DFT results

According to r²SCAN, ZrTiO4 [Pmc21] (remark: doubtful: two programs disagree under PBEsol) has an average distance from the Zr site to its 5 nearest neighbors of 2.029 angstrom.